First-principles data

Task: estimate the r²SCAN result for CaHf2ZrN4 [Imma].
Answer: states at the Fermi level 0.20 per eV per atom

Task: estimate the r2SCAN with spin–orbit coupling result for C13H17ClN4O4 [P21].
Answer: r2SCAN gap with the coupling 3.59 eV

Task: estimate the r²SCAN result for Ba2Pt4AgIn3 [P-4m2].
Answer: electrons per atom (filled shells, Ba 5p) 6.0, band centre from the Fermi level (filled shells, Ba 5p) -13.53 eV, electrons per atom (filled shells, Pt 5d) 9.2, band centre from the Fermi level (filled shells, Pt 5d) -2.81 eV, electrons per atom (filled shells, Ag 4d) 9.8 and band centre from the Fermi level (filled shells, Ag 4d) -4.51 eV

Task: estimate the r²SCAN result for LiZnPdF6 [P42nm].
Answer: magnetisation 0.11 T